compound, case, theory, remark, spin splitting at the bottom of the conduction band (E_minority − E_majority) [eV]
2H-phase MoSe2 (P63/mmc) with 1.56% P-for-Se substitution (dopant concentration 5.0×10²⁰ cm⁻³), "bulk layered crystal, periodic array of neutral dopants, at the undoped r2SCAN+rVV10 lattice, no spin-orbit coupling", TASK on r²SCAN+rVV10 geometries, not checked against measurements, 0.002